First-principles data

amorphous InGaZnO4 of low density (4.75 g/cm³), Zn atom (bonded to 4 O; 3.77 Å from the defect) at an O vacancy holding two H (charge +2; as one H on metal and a hydroxyl; the missing O was bonded to 2 In and 1 Ga; nearest metals Ga at 1.7 Å, In at 2.0 Å, In at 2.4 Å, Ga at 3.3 Å and Zn at 3.8 Å); HSE06 on r2SCAN geometries (remark: such values missed their lab check; a learned potential made the glass); ⁶⁷Zn NQCC (C_Q) -27.5 MHz